{"compound": "copper(I) sulfide (Cu2S)", "space_group": "P4_32_12", "system": "+1% uniaxial strain along [110]", "method": "PBEsol", "strain energy per atom [meV/atom]": 0.362, "applied uniaxial stress (σ > 0 for tension) [GPa]": 0.833}
{"compound": "Ruddlesden-Popper Sr2ZrO4", "system": "-0.5% uniaxial strain along [110]", "method": "SevenNet-l3i5 (machine-learned potential)", "average volume per atom [Å³/atom]": 16.0}
{"compound": "Li2TaNbO6", "space_group": "R3", "system": "-0.75% biaxial strain in the (11-20) plane", "method": "PBEsol", "strain along the (11-20) plane normal [%]": 0.470}
{"compound": "NaVOSe", "space_group": "Pmm2", "method": "PBEsol", "average volume per atom [Å³/atom]": 18.9}